Simulation summary

GaN, (Be_Ga–Mg_Ga) defect complex, charge -1, spin 1/2, about C1 symmetry, nucleus: Ga with 4 N at 1.93 to 1.97 Å, 1.97 Å from the atom with the most spin
functional: DD-PBE0 on HSE06 geometries
⁶⁹Ga quadrupole coupling constant: 7.60 MHz
Voronoi spin population of the atom: -0.005 electrons

β-Ga2O3 (C2/m), Li on Ga's site next to N on O's site, charge +2, spin 1/2, on the Ga site with 4 O at a mean 1.84 Å and the O site with 3 Ga at a mean 1.87 Å, about C1 symmetry, nucleus: Ga with 6 O at 1.91 to 2.17 Å, 3.03 Å from the atom with the most spin
functional: DD-PBE0 on HSE06 geometries
⁶⁹Ga quadrupole coupling constant: -15.9 MHz
Voronoi spin population of the atom: 0.008 electrons